Simulation summary

dissociative electron attachment to gas-phase IrBr(CO)₃ producing IrBr(CO)₂⁻ and CO
functional: PBE0-D3(BJ)//ωB97X-D3(BJ)
remark: not checked against measurements
reaction threshold energy from thermochemistry at 0 K: -0.52 eV

amorphous SiO2 with 4.1 OH per nm², reaction [C4H7O2]* + MoCl5 → Cl* + [C4H7O2]MoCl4 at a full inhibitor layer of butanoic acid (bound by nPrCOOH + OH* → C4H7O2* + H2O; 3.4 per nm²), less one molecule per cell,, 1.45 nm² cell, gas at 10 Pa
functional: transition-state theory on optB88-vdW//r2SCAN+rVV10
remark: not checked against measurements; one patch of a glass that a learned potential made; the slab has a lower form; with estimated vibrations
common logarithm of the net per-site reaction rate in s⁻¹ at 250 °C, competition from other reactions ignored: -6.1
common logarithm of the net per-site reaction rate in s⁻¹ at 400 °C, competition from other reactions ignored: -4.9
common logarithm of the net per-site reaction rate in s⁻¹ at 550 °C, competition from other reactions ignored: -4.1

TiN(111), with a full layer of O in the places of the next N, and H on one O in three, inhibitor layer of butylphosphonic acid (bound by BuPO3H2 → BuPO3H2*), 1.62 nm² cell, 0.6 molecules per nm²
functional: r2SCAN+rVV10
mean Bader charge of the largest adsorbed fragment of a molecule: 0.00 e
change in the cell's dipole moment from the uninhibited surface (positive if its positive end points outward): -0.03 e Å

Al in Fm3̄m, open ledge with line direction [112̄] on the (111)-oriented surface, unreconstructed, monatomic height
functional: LDA on rescaled PBEsol geometries
remark: the same calculation in r2SCAN+rVV10 missed its lab check; not converged with the slab's thickness or the k-mesh
ratio of step energies (this one's per length to that of the A step (close-packed, with a square microfacet)): 1.06

a-InGaZnO (In:Ga:Zn = 4:2:3), O atom (bonded to 2 In and 2 Zn at 2.05 to 2.10 Å), defect-free, melt-quenched sample 3
functional: r²SCAN
remark: such values missed their lab check; a learned potential made the glass
nuclear quadrupole coupling constant C_Q of ¹⁷O: 2.97 MHz
quadrupole asymmetry parameter η: 0.87

Ti atom dissolved interstitially in amorphous W₃₆Si₁₄N₅₀, initially placed in the largest voids and relaxed, averaged over sites
functional: r²SCAN
remark: this method missed its lab check; a learned potential made the glass; some hops don't start from their lowest state; the glass settled further at some sites; other atoms move most in some hops; single hops understate the barrier to diffusion
lowest single-hop migration barrier: 1.42 eV
solution energy at the easiest hop's saddle against bulk Ti: -0.94 eV

In-Zn-O in the amorphous phase (In:Zn at. ratio 1:5), Zn atom (with a share of the trapped electrons; neighbours O at 1.95 and 2.03 Å; H at 1.78 Å; nearest metal Zn at 2.42 Å; 1.78 Å from the defect) at an O vacancy holding one H (charge -1; as H on metal; the missing O was bonded to 4 Zn; nearest metals Zn at 1.8 Å, Zn at 1.9 Å, Zn at 2.2 Å, Zn at 2.8 Å and Zn at 3.4 Å)
functional: r2SCAN ΔSCF
remark: not checked against measurements; a learned potential made the glass; it may ionize in a larger cell; metals trap two of the electrons, and in HSE06 such forms are almost never as stable as charge +1; without the cell's charged background, about 0.2 eV higher per unit of positive charge
zinc 2p core-level binding energy minus its mean value in the film without defects: 0.61 eV

amorphous HfO₂ with 6.7×10¹⁴ OH/cm², tricarbonyl(trimethylenemethane)ruthenium adsorbed on a full inhibitor layer of trimethoxy(propyl)silane (bound by Si(nPr)(OMe)3 + H* → SiC5H13O2* + CH4O; 2.5 per nm²), surface cell area 1.19 nm²
functional: transition-state theory on r2SCAN+rVV10
remark: not checked against measurements; one patch of a glass that a learned potential made; with estimated vibrations
log10 of the rate constant for non-dissociative desorption in s⁻¹ at 150 °C: 12.4

Pd3Si-terminated Fe2P-type Pd2Si(0001) / 7.4 Cl atoms per nm² / Pd3Si2-terminated Fe2P-type Pd2Si(0001) junction, bottom layer named first, in-plane close-packed rows parallel, upper lead aligned with lower lead
functional: r²SCAN
remark: an idealized interface
net Bader charge per unit area of the Cl: -4.2 e/nm²

the reaction MoBr4(g) + 4/3 NH3(g) → Mo(s) + 2/3 N2(g) + 4 HBr(g)
functional: ωB97M(2) with measured sublimation enthalpies
remark: the same calculation in ωB97M-V missed its lab check
enthalpy change of the reaction at 298 K: 0.83 eV

theta-Al₂O₃, H in an interstitial position (Hᵢ), charge 0, spin 1/2, about Cs symmetry, nucleus: O with 3 Al at 1.76 to 1.83 Å, 2.46 Å from the atom with the most spin
functional: r2SCAN on HSE06 geometries
remark: this charge is never the stable one; in a test radical the isotropic part was over 25% off the all-electron value
isotropic part of the ¹⁷O hyperfine tensor: -35.2 MHz
¹⁷O dipolar hyperfine coupling T (A∥ = a_iso + 2T): -7.27 MHz

gaseous Ru(C4H6)(CO)3, name: (butadiene)tricarbonylruthenium
functional: ωB97X-D3(BJ)
q_Hirshfeld(Ru): 0.29 e
Hirshfeld charge on the butadiene ligand: -0.15 e
sum of the C and O Hirshfeld charges in each carbonyl ligand: -0.05 e

a-InGaZnO (In:Ga:Zn = 2:1:1), In atom (bonded to 5 O at 2.03 to 2.34 Å), defect-free, melt-quenched sample 6
functional: r²SCAN
remark: such values missed their lab check, which had only other elements; a learned potential made the glass
¹¹⁵In NMR quadrupolar coupling parameter C_Q: -339 MHz
quadrupole asymmetry parameter η: 0.33

8-formula-unit CaTiO₃ perovskite supercell with 7 Hf substituted for Ti, SQS, no configurational averaging, zero stress, space group: P1̄
functional: GGA-PBEsol
remark: not checked against measurements
lowest non-acoustic phonon frequency at the gamma point (40-atom cell, LO-TO splitting omitted): 64 cm⁻¹
highest Γ-point optical phonon frequency (40-atom cell, without LO-TO splitting): 799 cm⁻¹

a-SiOₓ (x = 1.5, Si₄₄O₆₆ model), one H2O molecule
functional: transition-state theory on r2SCAN+rVV10
remark: not checked against measurements; the glass is a bond-switching model; may hold only below about 10^2 Pa; uncertain by an order of magnitude or more; a real film may be far more permeable
log10 of the permeation coefficient in mol/(m·s·Pa) (low-pressure limit, 25 °C, median of 5 cells): -21.1

Ru solute at the fcc Cu Σ3 (111)[11̄0] STGB (coherent twin), substituted for Cu, areal solute concentration 3.01 atoms/nm²
functional: r2SCAN + Landauer transport
remark: this method missed its lab check on pure metals' clean boundaries; the solute hardly binds there; the solute's site lies off the boundary plane; may not be converged
ΔRA relative to the clean boundary: 0.43 fΩ m²
area-normalized resistance: 0.455 fΩ m²
R̄: 33.7 %
conductance per area from the Landauer formula: 0.7402 ×10¹⁵ S/m²